Computed values

Task: estimate the r2SCAN result for F6KRbZr [No. 149].
Answer: mean electronic dielectric constant ε∞ 1.868, long-wavelength refractive index n∞ averaged over polarisation directions 1.367 and birefringence (ne − no) -0.027

Q: What does r²SCAN+D3(BJ)-ATM give for Ga4MgO7 [No. 15] (at 3 GPa)?
A: The mean electronic dielectric constant ε∞ is 3.211 and the long-wavelength refractive index n∞ averaged over polarisation directions is 1.792.

Q: What does PBEsol give for AgSe2Y [No. 156]?
A: The mean electronic dielectric constant ε∞ is 8.639 and the long-wavelength refractive index n∞ averaged over polarisation directions is 2.939.

Task: estimate the r²SCAN+D3(BJ) result for AsCs2H4P [No. 44].
Answer: mean electronic dielectric constant ε∞ 3.728 and long-wavelength refractive index n∞ averaged over polarisation directions 1.931

Task: estimate the PBEsol result for Ba4OP2 [No. 64] (remark: doubtful).
Answer: mean electronic dielectric constant ε∞ 8.483 and long-wavelength refractive index n∞ averaged over polarisation directions 2.913

Q: What does r2SCAN give for BrCLaN2 [No. 11]?
A: The mean electronic dielectric constant ε∞ is 4.717 and the long-wavelength refractive index n∞ averaged over polarisation directions is 2.172.

Task: estimate the r²SCAN+D3(BJ) result for Cu3As [Pm-3m] (remark: doubtful).
Answer: mean electronic dielectric constant ε∞ 7.835 and long-wavelength refractive index n∞ averaged over polarisation directions 2.799

Task: estimate the r2SCAN result for IrLiSe2 [No. 166] (+3% biaxial strain in the (11-20) plane, other dimensions held) (remark: doubtful).
Answer: mean electronic dielectric constant ε∞ 11.00 and long-wavelength refractive index n∞ averaged over polarisation directions 3.316

Q: What does AM05 give for ordered Mg0.25Zn0.75Se [No. 115]?
A: The mean electronic dielectric constant ε∞ is 6.477, the long-wavelength refractive index n∞ averaged over polarisation directions is 2.545 and the birefringence (ne − no) is -0.036.

Q: What does PBEsol give for ordered Ac2NOBr0.5Cl0.5 [No. 21] (remark: doubtful)?
A: The mean electronic dielectric constant ε∞ is 5.427 and the long-wavelength refractive index n∞ averaged over polarisation directions is 2.330.

Q: What does r²SCAN+D3(BJ) give for Al2O3 [No. 12]?
A: The mean electronic dielectric constant ε∞ is 3.040 and the long-wavelength refractive index n∞ averaged over polarisation directions is 1.744.
When Al2O3 (phase not stated) is measured, the electronic permittivity is 3.13. When Al2O3 (sapphire, R-3c) is measured, the refractive index is 1.76 (birefringent).

Task: estimate the AK13 result for GaAl4N5 [I4/m].
Answer: mean electronic dielectric constant ε∞ 5.095, long-wavelength refractive index n∞ averaged over polarisation directions 2.257 and birefringence (ne − no) 0.013

Task: estimate the r2SCAN result for Rb2SeCl4Br2 [I4/mmm].
Answer: mean electronic dielectric constant ε∞ 3.590, long-wavelength refractive index n∞ averaged over polarisation directions 1.895 and birefringence (ne − no) 0.128

Q: What does LDA give for KInMo2O8 [P-3m1]?
A: The mean electronic dielectric constant ε∞ is 3.107, the long-wavelength refractive index n∞ averaged over polarisation directions is 1.763 and the birefringence (ne − no) is -0.063.

Task: estimate the PBEsol result for Al2B2O7Sr [No. 155].
Answer: mean electronic dielectric constant ε∞ 2.498, long-wavelength refractive index n∞ averaged over polarisation directions 1.581 and birefringence (ne − no) -0.077

Task: estimate the PBEsol result for NaO2Tl [No. 160] (remark: doubtful).
Answer: mean electronic dielectric constant ε∞ 5.147 and long-wavelength refractive index n∞ averaged over polarisation directions 2.269